Computed values

Calculations on one impact of a neutral 15 eV He atom on bare W(100) slab (incident along the normal, on a line that passes 1.63 Å from W at the top and 1.06 Å from W 1.5 Å below the top, slab at 0 K, at the moment of the greatest force on the projectile) with RPBE on r2SCAN geometries (remark: not checked against measurements; one trajectory, not a mean) yield a potential energy (relative to the slab at rest and the projectile far away) of 13.43 eV.